DFT results

Crystal, System, Method, Remark, Shift in Cr 2p3/2 core ionisation energy relative to chromium attached to 6 C in Cr(CO)6 gas [eV], ΔBE_initial(Cr 2p3/2) vs. Cr bonded to 6 C in Cr(CO)6(g) [eV], Screening contribution to the Cr 2p3/2 binding energy shift with respect to Cr bound to 6 C atoms in gaseous Cr(CO)6 [eV]
α-cristobalite SiO2(101) with 4.9 Q³ silanols/nm², "Cr atom (in C5CrO5; bonded to 5 C, and to O of the surface) of the adsorbed product of the step Cr(CO)6 → Cr(CO)5* + CO, adsorbate coverage of 0.61 per nm²", r²SCAN ΔSCF on r²SCAN+rVV10 geometries, not checked against measurements; the product may have lower forms; less sure for a transition metal in a compound, -1.14, -0.58, -0.56